Crystal	Case	Method	Remark	Result
bare W(110)	surface W atom (bonded to 10 W, and to 2 Cl of the adsorbate; 0.1 Å above the adsorbate-free surface's top heavy atom) beside reacted PCl3 (split into P (on W) and 3 × Cl (on W)), coverage 0.88 per nm²	RPBE ΔSCF on r²SCAN+rVV10 geometries	its lab check passed, but had no case like this; other products may be lower	core-level W 4f7/2 binding energy (from the Fermi level, calibrated to one measured line) 31.39 eV; core-level W 4f7/2 binding-energy shift (relative to the substrate's own line) 0.00 eV
adsorbate-free Co (0001) facet	W atom (bonded to 5 Cl, and to 4 Co of the surface) of intact adsorbed WCl5, 1.19 nm⁻² coverage	RPBE ΔSCF on r²SCAN+rVV10 geometries	its lab check passed, but had no case like this; its calibration, in a metal, may not carry over; about the mean of a spin-split line; less sure for a transition metal in a compound	core-level W 4f7/2 binding energy (from the Fermi level, calibrated to one measured line) 32.18 eV